Calculated properties

| crystal | space group | system | method | ionization potential (IP) [eV] |
|---|---|---|---|---|
| rock-salt SrS | Fm-3m | (110) surface, 12.7 Å film | SCAN | 4.3 |